1. Sc2AlN3 (I4/mmm): DFT-PBEsol E_f -1.74 eV atom⁻¹
2. Hf2MoSi6 (I4/mmm): DFT (LDA) E_f -0.48 eV atom⁻¹
3. Ag14Co2O9 (No. 147): PBE+U E_f -0.34 eV atom⁻¹
4. SrPbZrNbO6 (No. 82): DFT-PBEsol E_f -2.74 eV atom⁻¹
5. NbMoN2 (Pmm2): PET-OMat-S (machine-learned potential) E_f -0.78 eV atom⁻¹
6. AgCuAs2S2 (No. 31): PET-OMat-S (machine-learned potential) E_f -0.12 eV atom⁻¹
7. lead zirconate titanate 50/50 (No. 99): DFT-PBE E_f -2.46 eV atom⁻¹
8. cubic VFeSb: DFT-PBEsol E_f -0.27 eV atom⁻¹
9. Ga4PSb2As (No. 6): DFT-PBE E_f -0.24 eV atom⁻¹
10. Hg3S2Se (No. 119): DFT (LDA) E_f -0.22 eV atom⁻¹
11. WC-type TaC (P-6m2): SevenNet-0 (machine-learned potential) E_f -0.25 eV atom⁻¹; vs experiment: TaC (Fm-3m): formation enthalpy -146.5 kJ/mol (298 K)
12. Sr2PbNbO6 (P4mm): MACE-MPA-0 (machine-learned potential) E_f -2.43 eV atom⁻¹
13. TaNbC2 (No. 187): PET-OMat-S (machine-learned potential) E_f -0.50 eV atom⁻¹
14. GaInO3 (No. 160): RPBE (remark: doubtful: it relaxed to a cell whose proportions differ from the given one's by over 8%) E_f -1.27 eV atom⁻¹
15. Au5HI4 (No. 139): PBEsol+D3(BJ) (remark: doubtful: it includes the strain energy of another functional's geometry) E_f 0.01 eV atom⁻¹
16. LaPd3N2I2 (Cc): DFT-r2SCAN E_f -0.30 eV atom⁻¹
17. GaAlNAs (No. 160): DFT (LDA) E_f -0.39 eV atom⁻¹
18. Lu3Co6Si2 (No. 229): DFT-PBE E_f -0.52 eV atom⁻¹
19. NiCu7 (C2/m): PET-OMat-S (machine-learned potential) E_f 0.00 eV atom⁻¹
20. Ga3PAs2 (No. 8), Cm-type ordering: DFT-PBEsol E_f -0.34 eV atom⁻¹
21. Y2Sc4InN7 (No. 107): DFT-r2SCAN (remark: doubtful: it includes the strain energy of another functional's geometry) E_f -1.78 eV atom⁻¹
22. yttrium orthoscandate (No. 221): DFT-r2SCAN E_f -3.37 eV atom⁻¹
23. Zn2SSe (No. 160): PBE+D3(BJ) E_f -0.76 eV atom⁻¹
24. Ru3Sb (No. 221): DFT-PBE E_f 0.30 eV atom⁻¹